{"compound": "CdC10N2H8Br2", "space_group": "Cmmm, #65", "method": "r2SCAN+rVV10", "electrons per atom (filled shells, C 2p)": 2.8, "band centre from the valence band top (filled shells, C 2p) [eV]": -5.19, "electrons per atom (filled shells, Br 4p)": 5.7, "band centre from the valence band top (filled shells, Br 4p) [eV]": -1.14}
{"compound": "Bi1 F3", "space_group": "Imm2, #44", "method": "r2SCAN+rVV10 shifted to the HSE06 gap", "refractive index at 589 nm (along a)": 1.86, "refractive index at 589 nm (along b)": 1.83, "refractive index at 589 nm (along c)": 1.79, "lab value": "Bi1 F3 (cubic, Fm-3m): refractive index = 1.74 (at 589 nm)"}
{"compound": "As1 Sc6 Se2 Te3", "space_group": "C2/m, #12", "method": "r²SCAN", "mean interband ε2 from 800 to 2500 nm": 15}
{"compound": "Ba1 Ca6 Sr2", "space_group": "P42/mnm, #136", "method": "r²SCAN", "states at the Fermi level [per eV per atom]": 1.31}